| Crystal | Case | Functional | Remark | ⁶⁷Zn quadrupole coupling C_Q (eQV_zz/h) [MHz] |
|---|---|---|---|---|
| a-InGaZnO4 cooled at a rate of 3 × 10¹² K/s | Zn atom (bonded to 4 O at 1.91 to 2.10 Å), no defects, quench #5 | LAK on r2SCAN geometries | such values missed their lab check; a learned potential made the glass | -24.8 |